Computed values

| Crystal | Symmetry | Method | Remark | Energy of mixing from Co5Pt3 and Co5Ni3 in the Cmmm structure [meV/atom] |
|---|---|---|---|---|
| PtNi5Co10 | No. 71 | N12 | doubtful: it includes the strain energy of another functional's geometry | -0.750 |